DFT results

a-InGaZnO4, Zn atom (neighbours O at 1.96, 1.98, 2.06, 2.16 and 2.27 Å; nearest metal Ga at 2.95 Å; 2.64 Å from the defect) at interstitial H (charge +1; as a hydroxyl; nearest metals Ga at 2.3 Å, Zn at 2.6 Å, In at 2.8 Å, In at 2.9 Å and In at 3.0 Å) by LAK ΔSCF on r2SCAN geometries (remark: not checked against measurements; a learned potential made the glass; includes a lasting rearrangement of the glass; without the cell's charged background, about 0.2 eV higher per unit of positive charge) => Zn 2p core-level binding energy shift relative to the Zn average in the defect-free film -0.27 eV